Q: What does r2SCAN+rVV10 give for LaMnO$_{3}$ in #127?
A: The magnetic moment per atom is 0.80 μB per atom.

Task: estimate the LDA result for FeGaI$_{6}$ in #8 (under 2 GPa).
Answer: magnetic moment per atom 0.62 μB per atom

Task: estimate the LDA result for NiCO5 in P1 (spins 90° spiral).
Answer: magnetic moment per atom 0.00 μB per atom

Q: What does PBEsol give for WIr$_{2}$Co in #38?
A: The magnetic moment per atom is 0.12 μB per atom.

Q: What does PBEsol+SOC give for Ba$_{3}$Fe$_{2}$SnO$_{9}$ in #164?
A: The magnetic moment per atom is 0.53 μB per atom.

Q: What does HSE12 give for BaCo2Si in P63/mmc (-1.2% biaxial strain in the (0001) plane)?
A: The magnetic moment per atom is 0.94 μB per atom.

Task: estimate the PBEsol result for W2MnPtNi2 in P4mm (+0.8% biaxial strain in the (100) plane).
Answer: magnetic moment per atom 0.00 μB per atom

Q: What does HSE06 give for FeSb2O6 in P42/mnm?
A: The magnetic moment per atom is 0.45 μB per atom.

Task: estimate the PBEsol result for Mn$_{2}$Co$_{3}$Si in #65 ((001) in-plane biaxial strain of +3%, no out-of-plane cell relaxation).
Answer: magnetic moment per atom 1.51 μB per atom

Q: What does SCAN give for KTiCl$_{3}$ in #194 (remark: doubtful)?
A: The magnetic moment per atom is 0.24 μB per atom.

Q: What does LDA give for Ba$_{4}$TiRu$_{3}$O$_{12}$ in #166?
A: The magnetic moment per atom is 0.07 μB per atom.

Q: What does PBEsol give for ordered Cr$_{4}$In$_{0.5}$Ga$_{0.5}$ in #83 (shear strain of +3% between the [110] and [001] directions)?
A: The magnetic moment per atom is 0.00 μB per atom.

Q: What does HISS give for ZrCoNi6 in P4/mmm?
A: The magnetic moment per atom is 0.56 μB per atom.

Task: estimate the HSE06 result for FePt$_{2}$Mn in #47 (remark: not the ground state; doubtful: it relaxed to a cell whose proportions differ from the given one's by over 8%).
Answer: magnetic moment per atom 2.13 μB per atom

Q: What does PBEsol give for D03 Mn$_{3}$Ga (under 4 GPa)?
A: The magnetic moment per atom is 0.68 μB per atom.
Measurements on Mn3Ga (cubic D0_3, Fm-3m) find a saturation moment per atom of 0.133 μB (film, 300 K, on V-buffered MgO, possible atomic disorder).

Q: What does PBEsol give for Hf$_{2}$Pt$_{2}$Co$_{2}$ZnGa in #115 (ε_[110] = +0.75%, uniaxial)?
A: The magnetic moment per atom is 0.27 μB per atom.

Q: What does r2SCAN give for MgV$_{2}$O$_{4}$ in #141 (under 2.5 GPa)?
A: The magnetic moment per atom is 0.00 μB per atom.

Q: What does PBEsol give for CoCu$_{3}$ in #65 (fixed CoPt$_{3}$ cell)?
A: The magnetic moment per atom is 0.40 μB per atom.

Task: estimate the PBEsol+SOC result for FeRhPd in P4/nmm.
Answer: magnetic moment per atom 1.04 μB per atom

Task: estimate the HSE06 result for CdMnGe in P4/nmm (on the lattice of CdMnSi).
Answer: magnetic moment per atom 0.00 μB per atom

Task: estimate the AM05 result for Tl$_{4}$MoS$_{4}$ in #215 (remark: doubtful).
Answer: magnetic moment per atom 0.00 μB per atom

Task: estimate the HSE06 result for VAu$_{5}$Ag$_{2}$ in #139.
Answer: magnetic moment per atom 0.33 μB per atom

Task: estimate the HSE12s result for Ni7CuN2 in P4/mmm (on the lattice of Mn7CuN2).
Answer: magnetic moment per atom 0.49 μB per atom

Q: What does r2SCAN give for Cr$_{3}$Co$_{7}$ in #12 (fixed Cr$_{3}$Ir$_{7}$ cell)?
A: The magnetic moment per atom is 2.23 μB per atom.

Q: What does PBEsol give for Pu$_{2}$O$_{3}$ in #164 (+3.6% strain along [11$\bar{2}$0], no Poisson relaxation)?
A: The magnetic moment per atom is 2.00 μB per atom.

Task: estimate the HSE06 result for HfTi$_{2}$VN$_{4}$ in #8 (fixed HfZr$_{2}$VN$_{4}$ cell).
Answer: magnetic moment per atom 0.01 μB per atom

Task: estimate the LDA result for CrMnPd$_{6}$ in #123.
Answer: magnetic moment per atom 0.80 μB per atom

Q: What does r2SCAN+rVV10 give for FeNiB$_{2}$ in #74?
A: The magnetic moment per atom is 0.24 μB per atom.

Q: What does r2SCAN give for VGaO$_{3}$ in #194?
A: The magnetic moment per atom is 0.40 μB per atom.

Task: estimate the HSE06 result for Mn$_{5}$Ga$_{2}$Si in #139.
Answer: magnetic moment per atom 0.00 μB per atom

Task: estimate the WC result for Fe2ZnAl in I4/mmm (spins ferromagnetic).
Answer: magnetic moment per atom 1.03 μB per atom

Task: estimate the PBEsol result for TiCr2AlC2 in P63/mmc.
Answer: magnetic moment per atom 0.21 μB per atom